Simulation summary

filled skutterudite Fe4PrP12 / MS2 (remark: 4f moments left out) / magnetization M: 0.00 μB/atom
Eu3S4 (I-43d) / DFT-PBE / magnetization M: 2.71 μB/atom
Fe2MnGa (Fm-3m) / DFT-PBEsol (remark: in its own antiferromagnetic order) / magnetization M: 0.00 μB/atom
Ni12Yb2P7 (P-6) / HSEsol / magnetization M: 0.10 μB/atom
Mo3Sb7 (Im-3m) / LAK / magnetization M: 0.19 μB/atom
hausmannite (Mn3O4) / AM05 (remark: in its own antiferromagnetic order) / magnetization M: 0.00 μB/atom; vs expt.: saturation moment per atom = 0.264 μB (body-centred tetragonal)
Fe2BP3O12 (P63/m) / BEEF-vdW (remark: in its own antiferromagnetic order) / magnetization M: 0.00 μB/atom
tetrahedrite Cu12Sb4S13 / DFT-PBE / magnetization M: 0.00 μB/atom
CeTe3 (Cmcm) / MS2 (remark: in its own antiferromagnetic order) / magnetization M: 0.00 μB/atom
KOs2O6 (Fd-3m) / revPBE+D3 / magnetization M: 0.00 μB/atom
Pb2V3O18Se5 (Pnma) / DFT-r2SCAN (remark: in its own antiferromagnetic order) / magnetization M: 0.00 μB/atom
spinel Co3O4 / DFT-PBE (remark: in its own antiferromagnetic order) / magnetization M: 0.00 μB/atom